Calculated properties

When a (110)-oriented surface of orthorhombic TiZrSi$_{4}$ [F222] (6.4 Å thin film) is calculated with RPBE (remark: doubtful: it includes the strain energy of another functional's geometry), the surface energy γ is 1.81 J m⁻².
When a (001)-oriented surface of monoclinic CoIrSi$_{2}$ [P2$_{1}$] (13.9 Å thin film) is calculated with DFT-PBE, the surface energy γ is 1.49 J m⁻².
We ran DFT-PBE on a (001)-oriented surface of molybdenum (9.5 Å thin film) and found that its surface energy γ is 3.18 J m⁻². In the lab, Mo (bcc, Im-3m) shows a mean surface energy of 2.2 J/m².
When a (010)-oriented surface of orthorhombic AlIn$_{2}$P$_{2}$Sb [Imm2] (8.6 Å thin film) is calculated with DFT-r2SCAN, the surface energy γ is 0.67 J m⁻².
When the (010) surface of NiCu3 [C2/m] (7.5 Å film) is calculated with DFT (LDA) (remark: doubtful: it includes the strain energy of another functional's geometry), the surface energy γ is 2.31 J m⁻².
We ran DFT (LDA) on a (100)-oriented surface of monoclinic In$_{2}$Sc$_{3}$N$_{5}$ [C2/m] (13.8 Å thin film) (remark: doubtful: it includes the strain energy of another functional's geometry) and found that its surface energy γ is 2.58 J m⁻².
When a (11$\bar{2}$0)-oriented surface of rhombohedral zinc silicon nitride [R3m] (7.6 Å thin film) is calculated with PET-OMAD-S (machine-learned potential), the surface energy γ is 1.22 J m⁻².
When the (110) surface of bcc Fe [Im-3m] (12.0 Å film) is calculated with DFT-PBE, the surface energy γ is 2.45 J m⁻². As measured, Fe (Im-3m) has a mean surface energy of 2.17 J/m².
When a (101)-oriented surface of tetragonal NiRuSi$_{4}$ [P4/mmm] (9.6 Å thin film) is calculated with PET-MAD-S 1.6 (machine-learned potential), the surface energy γ is 1.20 J m⁻².
We ran DFT-r2SCAN on a (100)-oriented surface of monoclinic Al$_{4}$Cu$_{3}$ [C2/m] (8.7 Å thin film) and found that its surface energy γ is 1.10 J m⁻².
We ran PET-OMat-S+D3(BJ) (machine-learned potential) on a (10$\bar{1}$0)-oriented surface of wurtzite cadmium telluride (12.1 Å thin film) and found that its surface energy γ is 0.33 J m⁻².
We ran DFT-PBEsol on the (100) surface of TiPtSi2 [Pmn21] (3.6 Å film) (remark: doubtful: it includes the strain energy of another functional's geometry) and found that its surface energy γ is 1.70 J m⁻².
We ran DFT-PBE on a (100)-oriented surface of tetragonal NiCoHfSi$_{2}$ [I$\bar{4}$m2] (7.4 Å thin film) (remark: doubtful: it includes the strain energy of another functional's geometry) and found that its surface energy γ is 2.49 J m⁻².
We ran DFT-PBEsol on a (11$\bar{2}$0)-oriented surface of delta-tungsten mononitride (8.5 Å thin film) and found that its surface energy γ is 2.02 J m⁻².
When the (11-20) surface of HfSiC2 [P3m1] (10.0 Å film) is calculated with SevenNet-0 (machine-learned potential), the surface energy γ is 1.89 J m⁻².
We ran optB88-vdW on a (11$\bar{2}$0)-oriented surface of rhombohedral Al$_{2}$AsSb [R3m] (10.5 Å thin film) (remark: doubtful: it includes the strain energy of another functional's geometry) and found that its surface energy γ is 0.72 J m⁻².
We ran DFT-PBEsol on a (110)-oriented surface of gallium phosphide (5.8 Å thin film) and found that its surface energy γ is 0.94 J m⁻². In the lab, it shows a surface energy of 0.94 J/m² ((110) face, fracture energy, fracture experiments).
When a (0001)-oriented surface of hcp lithium (10.0 Å thin film) is calculated with DFT-PBEsol, the surface energy γ is 0.53 J m⁻².
When a (001)-oriented surface of tetragonal VNb$_{2}$CN$_{2}$ [I4/mmm] (20.0 Å thin film) is calculated with PW91 (remark: doubtful: it includes the strain energy of another functional's geometry), the surface energy γ is 0.46 J m⁻².
We ran MACE-MPA-0 (machine-learned potential) on a (010)-oriented surface of orthorhombic titanium orthosilicate [Cmmm] (9.5 Å thin film) and found that its surface energy γ is 0.92 J m⁻².
When a (11$\bar{2}$0)-oriented surface of hexagonal WHfN$_{2}$ [P$\bar{6}$m2] (5.9 Å thin film) is calculated with MACE-MPA-0 (machine-learned potential), the surface energy γ is 1.19 J m⁻².
When the (11-20) surface of RbAsF6 [R-3] (11.7 Å film) is calculated with LAK (remark: doubtful: it includes the strain energy of another functional's geometry), the surface energy γ is 0.17 J m⁻².
When a (110)-oriented surface of orthorhombic WTiSi$_{4}$ [F222] (6.1 Å thin film) is calculated with DFT-PBEsol, the surface energy γ is 2.67 J m⁻².
We ran PET-OMat-S (machine-learned potential) on a (10$\bar{1}$0)-oriented surface of trigonal Sc$_{2}$YN$_{3}$ [P$\bar{3}$m1] (11.4 Å thin film) and found that its surface energy γ is 2.64 J m⁻².
When a (111)-oriented surface of cubic Bi$_{2}$Au [Fm$\bar{3}$m] (8.2 Å thin film) is calculated with MACE-MPA-0 (machine-learned potential), the surface energy γ is 0.31 J m⁻².
We ran DFT-PBEsol on a (010)-oriented surface of orthorhombic PtPd$_{5}$Ge$_{3}$ [Amm2] (5.8 Å thin film) and found that its surface energy γ is 1.56 J m⁻².
When a (11$\bar{2}$0)-oriented surface of CuPt-ordered In$_{2}$PAs (4.2 Å thin film) is calculated with SevenNet-l3i5 (machine-learned potential), the surface energy γ is 0.42 J m⁻².
When a (100)-oriented surface of tetragonal ZrHfC$_{2}$ [P4/nmm] (6.6 Å thin film) is calculated with DFT-PBEsol, the surface energy γ is 3.60 J m⁻².
We ran rSCAN on the (10-10) surface of YF3 [P-3m1] (17.0 Å film) (remark: doubtful: it includes the strain energy of another functional's geometry) and found that its surface energy γ is 0.45 J m⁻².
When a (100)-oriented surface of orthorhombic NbW [Cmmm] (6.4 Å thin film) is calculated with DFT (LDA), the surface energy γ is 3.88 J m⁻².
We ran DFT-PBEsol on a (100)-oriented surface of tetragonal Pd$_{2}$LaGe$_{2}$ [I4/mmm] (4.3 Å thin film) and found that its surface energy γ is 1.29 J m⁻².
We ran optB88-vdW on a (001)-oriented surface of rock-salt scandium nitride [Fm$\bar{3}$m] (4.5 Å thin film) (remark: doubtful: it includes the strain energy of another functional's geometry) and found that its surface energy γ is 1.53 J m⁻².